| formula | space group | method | result |
|---|---|---|---|
| Mg1 Pd8 | #139 | r²SCAN | D_calc 10.78 g/cm^3; E_compound − E_competing phases 4 meV/atom; crystal binding energy relative to isolated atoms 4.06 eV/atom; N(E_F) 1.35 per eV per atom |
| MgHgF4 | P21/c | r²SCAN+rVV10 | D_calc 6.77 g/cm^3; E_compound − E_competing phases 39 meV/atom; crystal binding energy relative to isolated atoms 3.75 eV/atom |